First-principles data

[r2SCAN] Y3IrPt2Sn3 (space group P-62m, no. 189): mean Bader charge (Y) = 1.75 e, mean Bader charge (Ir) = -1.63 e, mean Bader charge (Pt) = -1.87 e, mean Bader charge (Sn) = 0.04 e
[r²SCAN+rVV10] Cs2HgCl (space group Cmcm, no. 63): states at the Fermi level per eV per atom of its element (Hg 5d) = 0.004, states at the Fermi level per eV per atom of its element (Cl 3p) = 0.015
[r2SCAN] Ca8PdZn2 (space group C2/m): volume = 31.1 Å³ per atom
[r2SCAN] Hf4AuZn (space group P4/mmm, no. 123): reflectance (450 nm) = 55 %, reflectance (550 nm) = 50 %, reflectance (633 nm) = 54 %, reflectance (650 nm) = 54 %